Simulation summary

Calculations on the Rh (001)/LaAlO3 (10−10) interface with r2SCAN+rVV10 with HSE06 band edges yield an E_c − E_F at the interface of 2.21 eV.

With r2SCAN+rVV10 with HSE06 band edges, we obtain for P63/mmc Na3P(0001) on Pm-3m BaSnO3(110), fit 2 a valence-band offset (film minus the substrate) of 3.11 eV and a conduction-band offset (film minus the substrate) of 1.68 eV.

Calculations on P6/mmm YSi2(11-20) on P-1 In4Sn3O12(001) with r2SCAN+rVV10 with HSE06 band edges (remark: this method failed a lab check: a barrier's change between two metals on one substrate) yield an E_c − E_F at the interface of -0.543 eV and an E_F − E_v at the interface of 3.32 eV.

Calculations on Pt (100) deposited on InAs (100) with r2SCAN+rVV10 with HSE06 band edges (remark: this method failed a lab check: a barrier's change between two metals on one substrate) yield an E_c − E_F at the interface of -0.0157 eV and an E_F − E_v at the interface of 0.306 eV.

Calculations on NiSi (111) deposited on CaGa2As2 (10-14) with r2SCAN+rVV10 with HSE06 band edges (remark: this method failed a lab check: a barrier's change between two metals on one substrate) yield an E_c − E_F at the interface of 0.756 eV and an E_F − E_v at the interface of -0.353 eV.

With r2SCAN+rVV10, we obtain for Sr2Ta2O7 (010) covered by Cu3TaTe4 (100) a W_sep of 0.678 J m⁻², a shortest distance across the interface of 1.89 Å and an interfacial dipole energy of -0.193 eV.

With HSE06 with r2SCAN's spin-orbit shift, we obtain for In2Se3-tet on ZrS3 a calculated E_g(bottom layer) of 2.01 eV and a calculated E_g(top layer) of 1.50 eV.

Calculations on Pd (100) deposited on SrTiO3 (100) with r2SCAN+rVV10 with HSE06 band edges (remark: this method failed a lab check: a barrier's change between two metals on one substrate) yield an E_c − E_F at the interface of 0.683 eV and an E_F − E_v at the interface of 2.65 eV.

Calculations on Si2CN4 (100) covered by Cu (110) with r2SCAN+rVV10 yield a shortest distance across the interface of 2.12 Å and an interfacial dipole energy of -0.416 eV.

With r2SCAN+rVV10, we obtain for TaO2 (110) covered by Er (10-10) a W_sep of 3.07 J m⁻², a shortest distance across the interface of 2.23 Å and a contact potential difference Φ(film) − Φ(substrate) of 0.0831 eV.

With r2SCAN+rVV10 with HSE06 band edges, we obtain for Ta (110) deposited on Ca2V2O7 (001) (remark: this method failed a lab check: a barrier's change between two metals on one substrate) an E_c − E_F at the interface of 0.660 eV and an E_F − E_v at the interface of 3.85 eV.

With r2SCAN+rVV10, we obtain for orthorhombic scandium germanide Sc2Ge (Pnma) a work of adhesion to Mg(0001) (r2SCAN+rVV10) of 1.69 J m⁻².

With r2SCAN+rVV10 with HSE06 band edges, we obtain for the AlGaAs2 (100) [zincblende (110)]/Ca3SnO (110) interface a valence-band offset (film minus the substrate) of -1.44 eV and a conduction-band offset (film minus the substrate) of 0.0716 eV.

Calculations on the BaSrTi2O6 (100) [perovskite (110)]/BaMgF4 (010) interface with r2SCAN+rVV10 with HSE06 band edges yield a valence-band offset (film minus the substrate) of 3.38 eV and a conduction-band offset (film minus the substrate) of -2.77 eV.

With r²SCAN, we obtain for the (001) surface of Cu3FeS4 (I-42m) a work function φ of 6.11 eV.

With r2SCAN+rVV10, we obtain for cubic CdS (110) covered by CsS (101) a W_sep of 0.528 J m⁻², a shortest distance across the interface of 2.62 Å and an interfacial dipole energy of -3.08 eV.

With r2SCAN+rVV10 with HSE06 band edges, we obtain for HoMg (111) deposited on hexagonal MoTe2 (0001) (remark: this method failed a lab check: a barrier's change between two metals on one substrate; 4f levels left out) an E_c − E_F at the interface of 0.344 eV and an E_F − E_v at the interface of 0.864 eV.

With r2SCAN+rVV10, we obtain for ZrTe (10-11) covered by Cu3Sn (100) a shortest distance across the interface of 2.68 Å and a contact potential difference Φ(film) − Φ(substrate) of 1.51 eV.

With r2SCAN+rVV10, we obtain for Sc5GaTe4 (I4/m) a formation energy of -1.21 eV per atom.

Calculations on R32 Ni3Se2(10-11) on Pnnm RuSb2(101) with r2SCAN+rVV10 yield a shortest distance across the interface of 2.45 Å and an interfacial dipole energy of 0.0184 eV.

Calculations on I4/mcm Cr5B3(112) on P63/mmc Cr2AlC(0001) with r2SCAN+rVV10 yield a W_sep of 5.70 J m⁻², a shortest distance across the interface of 2.00 Å and a contact potential difference Φ(film) − Φ(substrate) of 0.289 eV.

Calculations on I4/mmm Ca4Bi2O(001) on Pbam Bi2Al4O9(010) with r2SCAN+rVV10 with HSE06 band edges yield a valence-band offset (film minus the substrate) of 4.21 eV and a conduction-band offset (film minus the substrate) of 1.27 eV.

Calculations on the GeSe (100)/NaI (100) interface with r2SCAN+rVV10 with HSE06 band edges yield a valence-band offset (film minus the substrate) of 1.32 eV and a conduction-band offset (film minus the substrate) of -1.81 eV.

With r2SCAN+rVV10, we obtain for In2Ge2O7 (010) covered by CaO (100) a W_sep of 1.37 J m⁻², a shortest distance across the interface of 2.11 Å and an interfacial dipole energy of -2.00 eV.